PBEsol (partly with r²SCAN force constants) + T-matrix and Boltzmann transport predicts that C on B's site in zinc-blende BP in F-43m (neutral, 1 unpaired electron, 1e20 defects/cm³) (remark: the same calculation in r2SCAN missed its lab check; leaves out scattering by the defect's spin or reorientation; from a small supercell, whose images affect the defect strongly; sensitive to a small gap between the defect's levels) has a kL (T = 300 K, boundary scattering length 20 nm) of 32.5 W/m·K, a kL (T = 300 K, boundary scattering length 100 nm) of 97.5 W/m·K and a kL (T = 300 K, boundary scattering length 1000 nm) of 249 W/m·K. HSE06 (partly with r²SCAN force constants) + T-matrix and Boltzmann transport gives N_P in zinc blende indium monophosphide (neutral charge state) (remark: the same calculation in r2SCAN missed its lab check) a lattice heat conductivity for 1 × 10¹⁷ defects per cubic centimetre at 300 K of 71.7 W/m·K, a phononic thermal conductivity at 300 K with 1 × 10¹⁸ defects per cubic centimeter of 71.2 W/m·K, a lattice thermal conductivity κl (300 K, 1e19 defects/cm³) of 66.8 W/m·K, a kph (300 K, defect conc. 1e20 cm⁻³) of 46.8 W/m·K and a phonon thermal conductivity at 300 K and a defect density of 1 × 10²¹ cm⁻³ of 22.2 W/m·K. r²SCAN + T-matrix and Boltzmann transport predicts that Mn_Ge in zinc blende Ge0.5Si0.5 (ordered structure, neutral charge state, 3 unpaired electrons, defect concentration 1×10²⁰ cm⁻³) (remark: this method missed its lab check; leaves out scattering by the defect's spin or reorientation; rough, as its electronic state depends on the k-points; the real, disordered material conducts heat much less well) has a κL (300 K, defect mass perturbation only) of 117 W/m·K and a κL (300 K, defect IFC perturbation only) of 27.6 W/m·K. PBEsol (partly with r²SCAN force constants) + T-matrix and Boltzmann transport predicts that Fe_Si in β-trisilicon tetranitride (charge state -2, 4 unpaired electrons, free-carrier scattering neglected, defect concentration 1 × 10²⁰ cm⁻³, directionally averaged) (remark: the same calculation in r2SCAN missed its lab check on dopants that give free carriers; the defect's scattering is probably a little low; leaves out scattering by the defect's spin or reorientation; may not be converged in the phonon mesh; this method makes the pure crystal's conductivity far too high; sensitive to a small gap between the defect's levels) has a κL (300 K, defect IFC perturbation only) of 68.5 W/m·K. PBEsol (partly with r²SCAN force constants) + T-matrix and Boltzmann transport predicts that H_O in baddeleyite-type hafnium(IV) oxide (O site with CN = 3, H off-center, q = -1, excl. free-carrier scattering, direction-averaged) (remark: the same calculation in r2SCAN missed its lab check on dopants that give free carriers; the defect's scattering is probably a little low; the change in the bonds probably reaches beyond the atoms calculated; the host's anharmonic force constants fit less well than usual; rough, as an atom is too loosely held to be harmonic) has a lattice heat conductivity for 1 × 10¹⁷ defects per cubic centimetre at 300 K of 13.1 W/m·K, a phononic thermal conductivity at 300 K with 1 × 10¹⁸ defects per cubic centimeter of 13.1 W/m·K, a lattice thermal conductivity κl (300 K, 1e19 defects/cm³) of 12.7 W/m·K, a kph (300 K, defect conc. 1e20 cm⁻³) of 10.1 W/m·K and a phonon thermal conductivity at 300 K and a defect density of 1 × 10²¹ cm⁻³ of 5.31 W/m·K. r²SCAN + T-matrix and Boltzmann transport gives Na_Ga in rhombohedral IGZO in R3m (ordered approximant, 1e20 defects/cc, each with charge -2, excl. free-carrier scattering, directional avg.) (remark: this method missed its lab check on dopants that give free carriers; the real, disordered material conducts heat much less well) a κL (300 K, defect mass perturbation only) of 24.2 W/m·K. r²SCAN + T-matrix and Boltzmann transport predicts that Al_i in 4H-carborundum in P63mc (polytype 4H, defect charge +3, defect conc. 1E20/cm3, excl. free-carrier scattering, directional avg.) (remark: this method missed its lab check on dopants that give free carriers; the defect's scattering is probably a little low) has a kL (T = 300 K, boundary scattering length 20 nm) of 23.0 W/m·K, a kL (T = 300 K, boundary scattering length 100 nm) of 51.6 W/m·K and a kL (T = 300 K, boundary scattering length 1000 nm) of 120 W/m·K. PBEsol (partly with r²SCAN force constants) + T-matrix and Boltzmann transport gives Ba_Al in corundum (aluminum(III) oxide) (charge state -1, off-center Ba, free-carrier scattering neglected, defect concentration 1×10²⁰ cm⁻³, directionally averaged) (remark: the same calculation in r2SCAN missed its lab check on dopants that give free carriers; the defect's scattering is probably a little low) a kL (T = 300 K, boundary scattering length 20 nm) of 9.67 W/m·K, a kL (T = 300 K, boundary scattering length 100 nm) of 14.3 W/m·K and a kL (T = 300 K, boundary scattering length 1000 nm) of 20.1 W/m·K.